Simulation summary

orthorhombic Ti₃W(001) surface [Cmcm], 6.6 Å film; r2SCAN+SOC; electron work function: 4.48 eV
hexagonal ZrAu₂Al [P6₃/mmc]; PBEsol; calculated E_gap: 0.00 eV